r2SCAN predicts that N_O with added F near the a-SiO2/a-InGaZnO4 interface (6.5 Å deep in a-InGaZnO4, measured from interface 1) (remark: one site in one model; shallow levels aren't counted; includes a wider rearrangement of the stack; its depth differs with its charge) has an equilibrium trap charge state with EF at Ev of a-InGaZnO4 of 4 e and a charge state of lowest formation energy at the conduction band minimum of amorphous InGaZnO4 of -2 e.